compound; space group; functional; total magnetic moment per atom [Bohr magnetons per atom]
monoclinic Li4MnFe3O8; C2/m; r²SCAN+U; 0.0